At the r2SCAN+rVV10 level, wz-GaN with a cation-site B concentration of 16.7% ((0001) layer biaxially strained by -1%, one Ga40B8N48 quasirandom cell, no configurational averaging) (remark: not checked against measurements) shows an open-circuit LA velocity along c, v_L^D of 8.36 km/s.

According to PBEsol + Boltzmann transport with electron-phonon scattering, AuCd-type MoIr (b is the shortest and c the longest lattice vector) (remark: the same calculation in r2SCAN missed its lab check on Hall coefficients for a constant mean free path) has a low-field ordinary Hall constant at 295 K for a field applied along the a direction (positive if hole-like) of 2.59 ×10⁻¹⁰ m³/C, a low-field ordinary Hall constant at 295 K for a field applied along the b direction (positive if hole-like) of 3.36 ×10⁻¹⁰ m³/C, an ordinary part of the weak-field Hall coefficient at 295 K for H//c (R_H < 0 if electron-like) of 1.89 ×10⁻¹⁰ m³/C, a low-field ordinary Hall constant at 295 K, averaged over field directions (positive if hole-like) of 2.61 ×10⁻¹⁰ m³/C and a lattice-scattering-limited Hall mobility at 295 K based on averages over directions of 26 cm² V⁻¹ s⁻¹.

At the optB88-vdW//r2SCAN+rVV10 level, an inhibitor layer of acetic acid (bound by AcOH → C2H3O2* + H*) on bare C54-phase TiSi2(001) (lateral cell area: 1.57 nm²) (remark: r2SCAN+rVV10 missed its lab check on layers' densities and losses; the slab has a lower form) shows a saturation packing density, limited by available sites or by a loss of over 1.5 eV in energy gain relative to the first molecule of 3.8 molecules per nm².

According to LC-ωPBE-D3(BJ)/SMD//B3LYP-D4, the splitting of the Si–Si bond of the SiGe model cluster SiH(GeH3)2-SiH3 in water with HF2⁻ as the etching species (plus 3 explicit H2O, etchant conc. 1 M, proceeding associatively) (remark: this method missed its lab check) has a largest free energy barrier at 25 °C measured from the reactants or any preceding minimum of 136.5 kJ mol⁻¹ and a log10 of the pseudo-first-order Eyring rate constant per bond in s⁻¹ at 25 °C and 1 mol/L etchant of -11.1.

At the B3LYP-D4/C-PCM with 12 explicit outer waters level, the aqueous species Ga(NH3)2(OH)(H2O)3²⁺ (octahedral, spin multiplicity 1) shows a mean Ga–N(ammine) distance of 2.066 Å, a mean Ga–O(hydroxo) distance of 1.937 Å, an average Ga–O_w bond distance of 2.059 Å, a number of H-bonds donated by the solute to the outer waters of 8 and a hydrogen-bond number N_HB (donor: outer waters, acceptor: solute) of 2.

At the PBE0-D3(BJ)//ωB97X-D3(BJ) level, the gas-phase dissociative ionization e⁻ + SiH2(vinyl) → SiH2 + C2H3⁺ + 2 e⁻ (remark: not checked against measurements) shows a thermochemical threshold at 0 K of 12.05 eV.

According to harmonic transition-state theory on optB88-vdW//rev-vdW-DF2, the reaction C2H5* → CH3CH* + H* on Rh(211) (remark: the same calculation in rev-vdW-DF2 missed its lab check on barriers) has a base-10 logarithm of the forward reaction rate constant in s⁻¹ at 200 °C of 10.3, a base-10 logarithm of the forward reaction rate constant in s⁻¹ at 300 °C of 10.8, a base-10 logarithm of the forward reaction rate constant in s⁻¹ at 400 °C of 11.1 and a base-10 logarithm of the per-site reverse rate constant in s⁻¹ at 300 °C and unit coverages of 8.2.

At the harmonic transition-state theory on RPBE//rev-vdW-DF2 level, SiClN(CH3)2(ads) → N(CH3)2(ads) + SiCl(ads) on Si-terminated t-WSi2(112) shows a base-10 logarithm of the forward reaction rate constant in s⁻¹ at 200 °C of 12.8, a base-10 logarithm of the forward reaction rate constant in s⁻¹ at 300 °C of 12.9, a base-10 logarithm of the forward reaction rate constant in s⁻¹ at 400 °C of 12.9 and a base-10 logarithm of the per-site reverse rate constant in s⁻¹ at 300 °C and unit coverages of 8.4.

According to DFT (LDA), polar o-ZrO2 co-doped on the cation sublattice with La (6.25%) and Nb (6.25%) (stress-free, one Zr28La2Nb2O64 SQS, monodomain, 1 = long axis, 3 = polarization direction with fluorite as the nonpolar reference) (remark: not checked against measurements) has a piezoelectric charge coefficient (d33) of -4.7 pm/V, a piezoelectric charge coefficient (d31) of -1.3 pm/V, a piezoelectric charge coefficient (d32) of -2.3 pm/V, a piezoelectric charge coefficient (d15) of -2.2 pm/V, a piezoelectric charge coefficient (d24) of 10.6 pm/V and an effective piezoelectric coefficient d33,f of a clamped film along c of -6.01 pm/V.

At the transition-state theory on HSE06-D3(BJ)//r2SCAN+rVV10 level, tetrakis(dimethylamido)hafnium adsorbed on a full inhibitor layer of acetylacetone (enol) (bound by Hacac + OH* → C5H7O2* + H2O; 3.1 per nm²), less one molecule per cell, on amorphous Ta2O5 with 4.7 OH per nm² (1.27 nm² cell, gas at 10 Pa) (remark: not checked against measurements; one patch of a glass that a learned potential made; the slab has a lower form; with estimated vibrations) shows a log10(θ) at adsorption-desorption equilibrium for the intact molecule, 250 °C, reactions ignored of -14.3.

At the rev-vdW-DF2//r2SCAN+rVV10 level, AlCl3 adsorbate on the (110) face of fluorinated rutile GeO2, 5.6 terminal F/nm² and 5.6 bridging F/nm² (coverage 0.93 per nm², reacted: split into AlFCl2 (with F from the surface, on F) and Cl (on Ge), 1 Al-Cl bond opened) (remark: not checked against measurements; depends on the slab's thickness; counts from the monomer, though the vapour can be largely dimers; other products may be lower) shows an adsorption energy with surface reaction, referenced to the gas-phase molecule (exothermic negative) of -0.92 eV.

According to PBE0-D3(BJ), gaseous Al(CH3CH(CH2)CH3)2Br has a permanent electric dipole moment of 1.99 D, a HOMO energy level of -7.23 eV, a calculated H-L gap of 6.50 eV, a ZPE of 639.1 kJ mol⁻¹ and a S°(298 K) of 511 J/(mol K).

At the DFT-r2SCAN level, nitrogen incorporated in place of oxygen in an amorphous In-Ga-O network (In-to-Ga ratio of 3 to 1) (O site originally coordinated by two Ga (1.89, 1.98 Å) and two In (2.15, 2.45 Å), Fermi level at the CBM, relative to ½N2 and ½O2) (remark: a learned potential made the glass; not checked against measurements, and a related check on crystals missed; a single hole may be bound too weakly; one site in one model) shows a ΔE_f (charge 0) of 4.69 eV.

At the HSE06 on r2SCAN geometries level, an O atom (bonded to 2 In and 2 Ga; 2.50 Å from the defect) at interstitial H (charge +1; as a hydroxyl; nearest metals Zn at 2.2 Å, Ga at 2.4 Å, In at 2.7 Å, Ga at 2.8 Å and In at 2.9 Å) in amorphous InGaZnO4 (remark: such values missed their lab check; a learned potential made the glass) shows a ¹⁷O C_Q of -3.92 MHz.

At the r2SCAN+rVV10//rev-vdW-DF2 level, the reaction Al(iPr-amd)(CH3)2* → Al(CH3)2* + iPr-amd* on Al-terminated θ-CuAl2(001) (iPr-amd: N,N'-diisopropylacetamidinate) (remark: the same calculation in rev-vdW-DF2 missed its lab check) shows an energy barrier for the surface reaction from the adsorbed initial state of 0.50 eV and an apparent activation energy relative to the gas-phase reactant of -0.64 eV.

At the r2SCAN+rVV10 level, one Cu atom on free-standing monolayer 1H-MoS2 with one S vacancy in the upper face, at 4% biaxial tension (where it lands from above) shows a Q_B(Cu) of 0.05 e, a Hirshfeld spin moment of Cu of 0.11 Bohr magnetons, a total magnetic moment of 1 Bohr magnetons and a minimum Cu–Mo distance of 2.60 Å.

At the PBE0-D3(BJ)//ωB97X-D3(BJ) level, the gas-phase dissociation AlBr3(NCMe) → AlBr2(NCMe) + Br (NCMe: acetonitrile) (remark: not checked against measurements) shows a BDE(0 K) of 4.42 eV.

At the harmonic transition-state theory on RPBE//rev-vdW-DF2 level, the reaction CH3C(O)CC(CH3)O* → CH3CCC(CH3)O* + O* on Al-terminated RuAl(100) shows a base-10 logarithm of the forward reaction rate constant in s⁻¹ at 200 °C of -2.0, a base-10 logarithm of the forward reaction rate constant in s⁻¹ at 300 °C of 0.5, a base-10 logarithm of the forward reaction rate constant in s⁻¹ at 400 °C of 2.3 and a base-10 logarithm of the per-site reverse rate constant in s⁻¹ at 300 °C and unit coverages of 3.5.

At the transition-state theory on HSE06-D3(BJ)//r2SCAN+rVV10 level, isopropoxodimethylaluminium adsorbed on a full inhibitor layer of acetylacetone (enol) (bound by Hacac + OH* → C5H7O2* + H2O; 3.6 per nm²), less one molecule per cell, on amorphous Al2O3 with 7.2 OH per nm² (1.11 nm² cell, gas at 10 Pa) (remark: not checked against measurements; a better pose may have been missed; one patch of a glass that a learned potential made; the slab has a lower form; with estimated vibrations) shows a log10(θ) at adsorption-desorption equilibrium for the intact molecule, 250 °C, reactions ignored of -4.9.

According to HSE06 on r2SCAN geometries, the inclusion of four hexagonally stacked layers on (111) in ZnS in F-43m (both faces together) has an electron potential energy discontinuity at the fault, positive if higher on the cation-face side of 0.059 eV.

At the DD-r2SCAN level, the H_i-Mg_Si associate in α-quartz SiO2 in P3221 (net magnetization 0 μB (q = +1), 1 μB (q = 0), metastable geometry for q = +1) (remark: it has rearranged away from the named sites) shows a ΔQ (+1/0) of 11.75 amu^½ Å and a maximum ionic displacement between the +1 and 0 charge states of 1.23 Å.

At the DFT (LDA) level, Zn-substituted rutile TiO2 (8-f.u. supercell, 1 Zn_Ti, 1 oxygen vacancy) (most stable configuration found, cell and ions fully relaxed, Cm symmetry, ideal rutile axes (a ≤ b)) (remark: not checked against measurements) shows an a-axis lattice constant of 4.571 Å, a b-axis lattice constant of 4.571 Å, a lattice parameter c of 2.944 Å, a formula-unit volume of 30.74 Å³ and a max(abs(α − 90°), abs(β − 90°), abs(γ − 90°)) of 1.8 °.

According to r2SCAN + spin-orbit coupling + Boltzmann transport, YPd in Cmcm (remark: the same calculation in r2SCAN missed its lab check) has a phonon-limited electrical resistivity along a at 295 K of 15.4 micro-ohm cm, a b-axis phonon-limited resistivity at 295 K of 27.2 micro-ohm cm, a phonon-limited electrical resistivity along c at 295 K of 11.0 micro-ohm cm and an average electrical resistivity over crystal directions at 295 K, phonon scattering only of 15.6 micro-ohm cm.

According to DFT-PBEsol, wz-AlN with a cation-site La concentration of 16.7% ((0001) film, 0% biaxial strain, one Al40La8N48 SQS, lowest-barrier unconstrained switching path found, 48 f.u.) (remark: not checked against measurements) has a polarization switching barrier of 44.7 meV per formula unit.

At the r2SCAN+rVV10 level, the reaction OH* + EtSH → SEt* + H2O (surface group's replacement) on OH-covered bixbyite Y2O3(111), bridging OH site density 3.1 per nm² (1.94 nm² slab cell) (remark: the saddle may be that of another motion) shows a zero-point correction to E_a from the adsorbed state of -0.01 eV and a zero-point vibrational contribution to the energy of the activated complex, relative to the separated reactants of 0.00 eV.

At the DD-PBE0 + transition-state theory with r2SCAN prefactors level, H_O (one H on an O site) in amorphous In-Sn-Zn oxide with In:Sn:Zn = 3:1:2 (per-site values, averaged) (remark: a learned potential made the glass; not checked against measurements; in r2SCAN it would probably ionise first at some sites) shows a log10 of the hop rate (s⁻¹) for the lowest-barrier jump of metal-bound H to form a hydroxyl, charge state +1, 100 °C of -1.2, a log10 of the hop rate (s⁻¹) for the lowest-barrier jump of metal-bound H to form a hydroxyl, charge state +1, 250 °C of 2.8 and a log10 of the hop rate (s⁻¹) for the lowest-barrier jump of metal-bound H to form a hydroxyl, charge state +1, 400 °C of 5.2.

At the optB88-vdW//rev-vdW-DF2 level, Ru(EtCp)2 adsorbed on Ru/Si-terminated CsCl-type RuSi(110) (remark: the same calculation in rev-vdW-DF2 missed its lab check on binding energies) shows a harmonic ΔG_ads at 200 °C, 10 Pa of 0.32 eV, a harmonic ΔG_ads at 300 °C, 10 Pa of 0.59 eV and a harmonic ΔG_ads at 400 °C, 10 Pa of 0.86 eV.

At the DFT (LDA) level, t-phase Hf0.5Zr0.5O2 (P42/nmc) with 6.25% La (cation-site basis) and 1.56% compensating O vacancies (O-site basis) (film constrained in plane to the (111) net of the polar phase, biaxially strained by 0%, own lowest-energy orientation, alloy modeled by one Hf15Zr15La2O63 SQS) (remark: not checked against measurements; the tetragonal cell is distorted, and is tetragonal only on average) shows a pseudocubic lattice parameter, shortest axis of 5.062 Å, a b_pc (a_pc ≤ b_pc ≤ c_pc) of 5.070 Å and a longest cell edge in the pseudocubic setting of 5.150 Å.

At the r2SCAN on HSE06 geometries level, B on Ga's site next to a vacancy of Ga in wurtzite GaN in P63mc (charge -1, spin 1, about C1 symmetry, nucleus: N with 1 B at 1.60 Å and 2 Ga at 1.99 to 2.00 Å, with the most spin) shows a ¹⁴N quadrupole coupling constant e²qQ/h of 3.38 MHz and a site spin magnetisation (Voronoi-cell integration) of 0.809 electrons.

According to ωB97M-V//ωB97X-D3(BJ), the gas-phase dissociative electron attachment e⁻ + SF6 → SF5 + F⁻ (remark: not checked against measurements) has a thermochemical threshold at 0 K of 1.03 eV.

At the scalar-relativistic r2SCAN level, an isolated pair of neutral Cl and Ni atoms (lowest electronic state found) shows a highest occupied molecular orbital (HOMO) energy at r = 0.5 Å of -2.09 eV, a highest occupied molecular orbital (HOMO) energy at r = 0.6 Å of -5.67 eV, a highest occupied molecular orbital (HOMO) energy at r = 0.7 Å of -5.76 eV, a highest occupied molecular orbital (HOMO) energy at r = 0.8 Å of -5.88 eV, a highest occupied molecular orbital (HOMO) energy at r = 0.9 Å of -6.28 eV and a highest occupied molecular orbital (HOMO) energy at r = 1 Å of -6.11 eV.

According to DFT-PBEsol, the band of the antisymmetric Hf-Cl stretch of Cl bonded to Hf (2 modes per cell) at the reacting site after the step HfCl4 → HfCl3* + Cl* on bare Al(111) surface (lateral cell size 1.1 nm²) (remark: not checked against measurements; the product may have lower forms) has an integrated IR absorption intensity per cell, polarised along the surface normal of 3.1 km/mol.